PBEsol gives BiSbTe3 (space group Pnma) a volume of 33 Å^3/atom.
PBEsol gives TiHfO4 (space group P21) a volume of 10 Å^3/atom.
SevenNet-l3i5 (machine-learned potential) predicts that HfSn2SiO8 (space group P2/m) (remark: without LO-TO splitting) has a highest-frequency Γ mode without LO–TO splitting of 799 1/cm.
MACE-MPA-0 (machine-learned potential) gives WMoB4 (space group P-3m1) (+1.2% biaxial strain in the (0001) plane) an E(ε) − E(0) of 5.227 meV atom⁻¹ and a mean in-plane stress σ∥ (positive = tensile) of 7.396 GPa.
PBE+D3(BJ) predicts that HfS3 (space group P21/m) (-2% uniaxial deformation along [001]) has a volume of 20 Å^3/atom.
PBEsol predicts that a free-standing 2D crystal of MgSnO2 (-1% equibiaxial in-plane strain) (remark: doubtful) has a hole conductivity effective mass (directional harmonic mean) of 1.581 m_0.
PBE gives tetragonal Mo5Si3 (-0.5% equibiaxial strain in (001)) a D(E) averaged from about 0.4 eV below to about 0.4 eV above EF of 0.657 states/eV per atom, an E(ε) − E(0) of 1.234 meV atom⁻¹ and a mean in-plane stress σ∥ (positive = tensile) of -2.532 GPa.
PET-OMat-S (machine-learned potential) gives HgP2 (space group P43212) a bulk modulus B0 of 54 GPa.
PBE gives WTiO5 (space group Amm2) (+2.4% equibiaxial strain in (010), other strain components zero) a calculated E_gap of 0.0 eV.
PBEsol gives NiPtGeSi (space group Pmn21) (+0.8% uniaxial deformation along [001]) a D(E) averaged from about 0.2 eV below to about 0.2 eV above EF of 0.272 states/eV per atom, an E(ε) − E(0) of 0.445 meV atom⁻¹ and a uniaxial stress σ (positive in tension) of 1.224 GPa.
HSEsol gives VTiO4 (space group Pmc21) a highest spin moment of any atom of 0.770 μ_B.
PBEsol gives Co8NbTaTi2 (space group R3m) (+3% uniaxial deformation along [11-20]) a D(E) averaged from about 0.4 eV below to about 0.4 eV above EF of 1.435 states/eV per atom, an E(ε) − E(0) of 10.70 meV atom⁻¹ and a uniaxial stress σ (positive in tension) of 9.542 GPa.